First-principles data

formula; space group; theory; result
InTb2Ge2; P4/mbm; r²SCAN; "imaginary part of the dielectric constant due to interband transitions at 0.5 eV 31; imaginary part of the dielectric constant due to interband transitions at 0.75 eV 25; imaginary part of the dielectric constant due to interband transitions at 1 eV 28; imaginary part of the dielectric constant due to interband transitions at 1.25 eV 29; imaginary part of the dielectric constant due to interband transitions at 1.5 eV 24; imaginary part of the dielectric constant due to interband transitions at 2 eV 25"
CoCr3V4; Pmmm; r²SCAN; "imaginary part of the dielectric constant due to interband transitions at 3 eV 29; imaginary part of the dielectric constant due to interband transitions at 5 eV 9.8"
YLaSb; I4/mmm; r²SCAN+rVV10; "imaginary part of the dielectric constant due to interband transitions at 3 eV 12; imaginary part of the dielectric constant due to interband transitions at 5 eV 6.7"
cubic double perovskite strontium chromium rhenium oxide; -; r²SCAN+U; "imaginary part of the dielectric constant due to interband transitions at 3 eV 5.9; imaginary part of the dielectric constant due to interband transitions at 5 eV 5.0"
LaSn2; Cmmm; r²SCAN; "imaginary part of the dielectric constant due to interband transitions at 3 eV 12; imaginary part of the dielectric constant due to interband transitions at 5 eV 8.8"
La2ScZn3Ga4; P-4m2; r²SCAN; "imaginary part of the dielectric constant due to interband transitions at 3 eV 14; imaginary part of the dielectric constant due to interband transitions at 5 eV 7.9"
RuNb2Si2; C2/m; r²SCAN; "imaginary part of the dielectric constant due to interband transitions at 3 eV 16; imaginary part of the dielectric constant due to interband transitions at 5 eV 10"
Sn3AlAu4Sr2; P-4m2; r²SCAN; "imaginary part of the dielectric constant due to interband transitions at 0.5 eV 37; imaginary part of the dielectric constant due to interband transitions at 0.75 eV 32; imaginary part of the dielectric constant due to interband transitions at 1 eV 22; imaginary part of the dielectric constant due to interband transitions at 1.25 eV 17; imaginary part of the dielectric constant due to interband transitions at 1.5 eV 16; imaginary part of the dielectric constant due to interband transitions at 2 eV 18"
Rh5NbTi6; Immm; r²SCAN; "imaginary part of the dielectric constant due to interband transitions at 0.5 eV 67; imaginary part of the dielectric constant due to interband transitions at 0.75 eV 49; imaginary part of the dielectric constant due to interband transitions at 1 eV 46; imaginary part of the dielectric constant due to interband transitions at 1.25 eV 46; imaginary part of the dielectric constant due to interband transitions at 1.5 eV 43; imaginary part of the dielectric constant due to interband transitions at 2 eV 30"
Sc4MgPdCu2; R-3m; r²SCAN; "imaginary part of the dielectric constant due to interband transitions at 3 eV 8.3; imaginary part of the dielectric constant due to interband transitions at 5 eV 7.7"
Ti5P2Te4; R-3m; r²SCAN+rVV10; "imaginary part of the dielectric constant due to interband transitions at 0.5 eV 36; imaginary part of the dielectric constant due to interband transitions at 0.75 eV 49; imaginary part of the dielectric constant due to interband transitions at 1 eV 35; imaginary part of the dielectric constant due to interband transitions at 1.25 eV 30; imaginary part of the dielectric constant due to interband transitions at 1.5 eV 22; imaginary part of the dielectric constant due to interband transitions at 2 eV 16"
Pd2ScSi; Cmcm; r²SCAN; "imaginary part of the dielectric constant due to interband transitions at 0.5 eV 25; imaginary part of the dielectric constant due to interband transitions at 0.75 eV 31; imaginary part of the dielectric constant due to interband transitions at 1 eV 28; imaginary part of the dielectric constant due to interband transitions at 1.25 eV 22; imaginary part of the dielectric constant due to interband transitions at 1.5 eV 23; imaginary part of the dielectric constant due to interband transitions at 2 eV 18"